Simulation summary

r2SCAN meta-GGA predicts that the (010) surface of Rb8AuMo8Sb7O48 (C2) (remark: perhaps lowered by a distortion) has a γ_surf of 0.79 J/m^2.
r2SCAN meta-GGA predicts that CaCu5-type LaCu₅ (#191) has an elastic shear modulus of 32 GPa and an E of 87 GPa.
HSE06 with spin-orbit coupling where it matters, over all directions predicts that YAsO4 (P4/nbm) has an electron band mass of 0.53 m0.
HSE06 hybrid DFT predicts that tetragonal ordered Na₀.₅Li₀.₅GaTe₂ (#82) has a theoretical E_gap of 2.46 eV.
r2SCAN+rVV10 predicts that monoclinic Ag8 Hg3 Rh1 Se8 Sn4 Te8 (#5) has an elastic shear modulus of 12 GPa and an E of 32 GPa.
r2SCAN meta-GGA predicts that SrTaO3 (I4/mcm) has a net magnetic moment μ of 0.00 Bohr magnetons per atom.
r2SCAN meta-GGA predicts that tetragonal Cs1 Cu5 P2 Pd1 (#123) has a D_calc of 6.26 g/cm3, an energy above the convex hull of competing phases of 18 meV/atom, an atomization energy per atom of 3.70 eV/atom and a density of states at the Fermi level of 0.27 per eV per atom.
r2SCAN+rVV10 gives trigonal Cl1 Dy1 H2 (#164) a D_calc of 5.81 g/cm3.
r2SCAN meta-GGA predicts that C1b MnRhSb has a theoretical E_gap of 0.00 eV.
r2SCAN+D4 predicts that trigonal Lu2 S6 Ta1 (#162) has an E_f of -1.59 eV/atom.
When Y2O3 (Ia-3) is measured, the cohesive energy is 6.92 eV per atom. When Y2O3 (cubic, Ia-3) is measured, the density is 5.03 g/cm³ (X-ray density). r2SCAN meta-GGA gives Gd2S3-type Y₂O₃ a D_calc of 5.86 g/cm3, an energy above the convex hull of competing phases of 101 meV/atom and an atomization energy per atom of 7.12 eV/atom.
r2SCAN meta-GGA gives hexagonal Hf1 Pt1 (#194) a net magnetic moment μ of 0.00 Bohr magnetons per atom.
r2SCANh predicts that LiMg5Nb5O17(SO4) (P1) has an E_f of -2.75 eV/atom.
r2SCAN meta-GGA gives the (0001) facet of rhombohedral Au2 N5 Zr6 (#166) (slab: large) a meta-GGA (r2SCAN) adsorption energy for *F of -0.17 eV.
an independent-particle absorption spectrum (r2SCAN, shifted to HSE06's gap) predicts that SrCa(SO4)2 (Pmmn) (gap: HSE06, wavelength: 589, thickness: 500) has a theoretical optical absorption edge minus bandgap of 0.99 eV, a refractive index at 589 nm of 1.61 and a birefringence value (Δn) at λ = 589 nm of 0.038.
r2SCAN meta-GGA predicts that tetragonal O6 Pd2 V1 (#136) has an elastic shear modulus of 86 GPa and an E of 230 GPa.